Calculated properties

the reaction MoCl5* → MoCl4* + Cl* on Mo(110) precovered with 3.6 C2H5 per nm², 1.12 nm² cell | rev-vdW-DF2 (remark: this method missed its lab check on clean surfaces' barriers; the clean surface's value is doubtful; only an estimate, as no saddle converged; further bonds break past the saddle) | ΔETS relative to the clean surface (gas-phase reference for both): 0.77 eV
the reaction Ir(C2H4)* → Ir* + C2H4* on Ir(111) precovered with 9.7 Zn per nm², 1.03 nm² cell | r2SCAN+rVV10//rev-vdW-DF2 (remark: the same calculation in rev-vdW-DF2 missed its lab check on clean surfaces' barriers; the surface itself rearranges; the clean surface was searched harder than the layer; only an estimate, as no saddle converged) | ΔETS relative to the clean surface (gas-phase reference for both): -0.21 eV
reaction HCOOH* → HCO* + OH* on Ru(0001) precovered with 1.9 (Cp) per nm², 1.59 nm² cell | RPBE//rev-vdW-DF2 (remark: a reactant or product has no intact minimum; the clean surface's cell may differ in width) | ΔETS relative to the clean surface (gas-phase reference for both): 0.10 eV
dissociation step H2(a) → 2 H(a) over Rh(111) with an acac surface density of 1.3 nm⁻², 1.57 nm² cell, acac: acetylacetonate | optB88-vdW//rev-vdW-DF2 (remark: the same calculation in rev-vdW-DF2 missed its lab check on clean surfaces' barriers; the clean surface's cell may differ in width) | ΔETS relative to the clean surface (gas-phase reference for both): 0.01 eV
reaction H2* → 2 H* on Si-terminated tetragonal MoSi2(112) precovered with 3.2 CH per nm², 1.24 nm² cell | optB88-vdW//rev-vdW-DF2 (remark: the same calculation in rev-vdW-DF2 missed its lab check on clean surfaces' barriers; the surface itself rearranges; it binds differently on the clean surface) | ΔETS relative to the clean surface (gas-phase reference for both): -0.17 eV
reaction Al(CH3CH(CH2)CH3)3* → Al(CH3CH(CH2)CH3)2* + CH3CH(CH2)CH3* on Al/Ni-terminated NiAl(110) precovered with 3.0 (Cp) per nm², 1.64 nm² cell | r2SCAN+rVV10//rev-vdW-DF2 (remark: the same calculation in rev-vdW-DF2 missed its lab check on clean surfaces' barriers; the barrier may be too high, as the path starts above the reactants' lowest state; the saddle has no imaginary mode on a rigid slab; it binds differently on the clean surface) | ΔETS relative to the clean surface (gas-phase reference for both): 2.01 eV
the reaction Ni(acac)2* → Ni(CH3C(O)CHC(CH2)O)(acac)* + H* on Ni/Si-terminated NiSi(111) precovered with 2.6 Si per nm², 1.54 nm² cell, acac: acetylacetonate | rev-vdW-DF2 (remark: this method missed its lab check on clean surfaces' barriers; it binds differently on the clean surface) | ΔETS relative to the clean surface (gas-phase reference for both): 1.52 eV
the reaction Pt(MeCp)(CH3)3* → Pt(MeCp)(CH3)2* + CH3* on Si-terminated PtSi(011) (axes b < a < c) precovered with 3.8 N(CH3)2 per nm², 1.58 nm² cell | rev-vdW-DF2 (remark: this method missed its lab check on clean surfaces' barriers; it binds differently on the clean surface) | ΔETS relative to the clean surface (gas-phase reference for both): 0.54 eV
the reaction HBr* → Br* + H* on Si-terminated C54-TiSi2(111) precovered with 18.4 Si per nm², 1.36 nm² cell | r2SCAN+rVV10//rev-vdW-DF2 (remark: the same calculation in rev-vdW-DF2 missed its lab check on clean surfaces' barriers; the surface itself rearranges; the layer rearranges into a lower form than its reference; the layer is metastable; a lower path, on which other bonds change too, may exist; the clean surface's value is doubtful) | ΔETS relative to the clean surface (gas-phase reference for both): -0.21 eV
elementary step SiH2Cl2* → SiH2Cl* + Cl* over Co/Si-terminated CoSi(100) with 20.5 Co adatoms per nm², 1.17 nm² cell | RPBE//rev-vdW-DF2 (remark: the saddle is mainly another motion than the bond's breaking; it binds differently on the clean surface; further bonds break past the saddle) | ΔETS relative to the clean surface (gas-phase reference for both): 0.71 eV
reaction Cu(acac)2* → Cu(CH3C(O)CHC(CH2)O)(acac)* + H* on Al-terminated θ-CuAl2(001) precovered with 5.5 C2H5 per nm², 1.83 nm² cell, acac: acetylacetonate | optB88-vdW//rev-vdW-DF2 (remark: the same calculation in rev-vdW-DF2 missed its lab check on clean surfaces' barriers; the surface itself rearranges; the layer rearranges into a higher form than its reference, and a lower one may exist; it binds differently on the clean surface) | ΔETS relative to the clean surface (gas-phase reference for both): 3.74 eV
reaction Al(C2H5)3* → Al(C2H5)2* + C2H5* on Al-terminated RuAl(100) precovered with 4.7 C2H5 per nm², 1.07 nm² cell | RPBE//rev-vdW-DF2 (remark: the barrier may be too high, as the path starts above the reactants' lowest state; the layer rearranges into a higher form than its reference, and a lower one may exist; it binds differently on the clean surface) | ΔETS relative to the clean surface (gas-phase reference for both): 3.08 eV
reaction CoCp(CO)2* → Co(cyclo[CCHCHCHCH])(CO)2* + H* on Si-terminated CoSi2(111) precovered with 1.3 Co(Cp) per nm², 1.49 nm² cell | optB88-vdW//rev-vdW-DF2 (remark: the same calculation in rev-vdW-DF2 missed its lab check on clean surfaces' barriers; the clean surface's cell may differ in width; it binds differently on the clean surface) | ΔETS relative to the clean surface (gas-phase reference for both): -0.02 eV
the reaction AlH3(N(CH3)3)* → AlH3* + N(CH3)3* on Al/Sc-terminated Al3Sc(111) precovered with 10.3 Sc per nm², 1.16 nm² cell | optB88-vdW//rev-vdW-DF2 (remark: the same calculation in rev-vdW-DF2 missed its lab check on clean surfaces' barriers; the clean surface's value is doubtful; further bonds break past the saddle) | ΔETS relative to the clean surface (gas-phase reference for both): -1.31 eV